{"compound": "V_O–H complex near the a-Hf0.5Zr0.5O2/a-SiO2 interface", "system": "0.3 Å into the amorphous Hf0.5Zr0.5O2 from interface 1", "method": "HISS", "remark": "one site in one model; shallow levels aren't counted; the passivant doesn't stay bonded at the defect; includes a wider rearrangement of the stack; its depth differs with its charge", "equilibrium trap charge state with EF at Ev of a-Hf0.5Zr0.5O2 [e]": 3, "stable charge state at the CBM of amorphous Hf0.5Zr0.5O2 [e]": -1}